- ordered Sn$_{0.25}$Si$_{0.25}$Ge$_{0.5}$ (space group P3m1, no. 156): PET-OMat-S (machine-learned potential) energy of formation 0.10 eV per atom
- GaBP$_2$ (space group R3m, no. 160): DFT-PBE energy of formation -0.15 eV per atom
- HfGeSi2O8 (space group P3m1): SCAN (remark: doubtful: it includes the strain energy of another functional's geometry) energy of formation -2.75 eV per atom
- Nb3TaCo12 (space group P4/mmm): DFT-PBE energy of formation -0.19 eV per atom